an isolated pair of neutral S and Ba atoms, lowest electronic state found, relative to the separate atoms | scalar-relativistic r²SCAN (remark: not checked against measurements) | interaction energy ΔE_int at 0.6 Å 918.3 eV | interaction energy ΔE_int at 0.7 Å 554.0 eV | interaction energy ΔE_int at 0.8 Å 356.8 eV | interaction energy ΔE_int at 0.9 Å 242.8 eV | interaction energy ΔE_int at 1 Å 166.3 eV | interaction energy ΔE_int at 1.1 Å 114.2 eV